| compound | theory | remark | result |
|---|---|---|---|
| P21/m ZrSe3(101) on F-43m InP(100) | r2SCAN+rVV10 | - | shortest nearest-neighbor distance across the interface 2.26 angstrom; dipole potential step across the interface 0.447 eV |
| amorphous Mg0.8Tb0.2O0.67N0.29 on 4H-SiC | r2SCAN with hybrid band edges | a learned potential made the glass; 4f levels left out | hole barrier height 1.06 eV |
| TiSi/AlGaSb₂(001) interface | DFT (r2SCAN) | - | interface energy 1.36 J m-2 |
| tetragonal Zr₃GeO₈(001)/HfO₂(001) [Pbca] heterointerface | r2SCAN+rVV10 with HSE06 band edges | - | VBO (Zr₃GeO₈ relative to HfO₂) -0.0557 eV; CBO (Zr₃GeO₈ relative to HfO₂) -0.350 eV |